compound; space group; theory; formation energy from the elements [eV atom⁻¹]
monoclinic Cs2RbK3H6; C2/m; r2SCAN+rVV10; -0.28